Computed values

Q: What does DFT (r2SCAN) give for a missing oxygen atom (V_O) in rhombohedral LaAlO3 (in the q = +2 charge state) (remark: such values missed their lab check, which had only other elements)?
A: The initial-state Al 2p BE shift vs. the perfect crystal (avg. of 2 atoms, 2.1 Å from defect center) is 0.28 eV, the La 3d initial-state CLS (binding-energy scale, perfect-crystal reference) of one atom at a distance of 2.6 Å from the defect centre is 0.23 eV, the initial-state La 3d BE shift vs. the perfect crystal (avg. of 2 atoms, 2.8 Å from defect center) is 0.10 eV and the La 3d initial-state CLS (binding-energy scale, perfect-crystal reference) of one atom at a distance of 2.9 Å from the defect centre is 0.03 eV.

Task: estimate the DFT (r2SCAN) result for H solute at the CSL-matched Mo(110)‖Ru(0001) interface (minimum-energy site, one solute / 1.05 nm², 15:16 surface supercell match, θ = 24.7°, Ru strains 3% and 0.9%) (remark: an idealized interface, with no sites tried inside the Ru).
Answer: smallest H-Ru spacing around the H solute 1.87 Å, smallest H-Mo spacing around the H solute 2.02 Å, Bader charge of solute H -0.34 e and Voronoi volume of the H solute 8.7 Å3